- Si, arsenic on a lattice site complexed with zinc on a lattice site (As<sub>Si</sub>–Zn<sub>Si</sub>), charge +1, spin 1, about C3v symmetry, nucleus: Si with 4 Si at 2.33 to 2.36 Å, 3.86 Å from the atom with the most spin, mean of 3 alike: r²SCAN on HSE06 geometries (remark: the ground state is unsure; probably depends on the cell's size; the isotropic part lacks core polarization) isotropic ²⁹Si hyperfine coupling a 1.27 MHz, axial ²⁹Si hyperfine coupling b (A∥ = a + 2b) -0.76 MHz